Calculated properties

gaseous Te(OEt)2 (name: diethoxotellurium) was studied in G0W0@ωB97X-D3(BJ)//ωB97X-D3(BJ) (remark: not checked against measurements), where its binding energy of occupied level 2 (counted from the highest, with levels of like energy grouped) equals 10.4 eV, its binding energy of occupied level 3 (counted from the highest, with levels of like energy grouped) equals 10.4 eV, its binding energy of occupied level 4 (counted from the highest, with levels of like energy grouped) equals 11.6 eV, its binding energy of occupied level 5 (counted from the highest, with levels of like energy grouped) equals 13.2 eV, its binding energy of occupied level 6 (counted from the highest, with levels of like energy grouped) equals 13.5 eV and its binding energy of occupied level 7 (counted from the highest, with levels of like energy grouped) equals 14.3 eV.